Task: estimate the RPBE on rescaled rev-vdW-DF2 geometries result for subsurface interstitial F under the Si-terminated C54-TiSi2(111) surface (axes a < b < c, 1.5 F atoms/nm², most stable site up to 2.15 Å deep) (remark: the same calculation in rev-vdW-DF2 missed its lab check on pure metals; the clean surface is partly reconstructed).
Answer: E$_{abs}$ of F (gas ref. HF − 0.5 H$_2$, exothermic negative) 2.36 eV and energy relative to adsorbed F 3.39 eV

Q: What does r2SCAN+rVV10 on rescaled rev-vdW-DF2 geometries give for B at a subsurface interstitial site of the Al/Ni-terminated NiAl(110) surface (B: 1.4 at./nm², strongest-binding site ≤ 2.15 Å deep) (remark: the same calculation in rev-vdW-DF2 missed its lab check on pure metals)?
A: The absorption energy of B relative to BH$_3$(g) − 3/2 H$_2$(g) (negative = exothermic) is 0.53 eV and the energy relative to adsorbed B is 0.84 eV.

Task: estimate the rev-vdW-DF2 result for F absorbed interstitially just under the (111) surface of Rh (1.8 × 10¹⁴ F atoms/cm², most stable position in the 2.15–4.3 Å depth range) (remark: this method missed its lab check on pure metals; metastable, as a structure with a displaced host atom lies lower).
Answer: E$_{abs}$ of F (gas ref. HF − 0.5 H$_2$, exothermic negative) 5.24 eV and energy relative to adsorbed F 5.20 eV

Q: What does r2SCAN+rVV10 on rescaled rev-vdW-DF2 geometries give for F absorbed interstitially just under the (111) surface of Ir (1.7 × 10¹⁴ F atoms/cm², most stable position in the 2.15–4.3 Å depth range) (remark: the same calculation in rev-vdW-DF2 missed its lab check on pure metals)?
A: The E$_{abs}$ of F (gas ref. HF − 0.5 H$_2$, exothermic negative) is 6.62 eV and the energy relative to adsorbed F is 6.46 eV.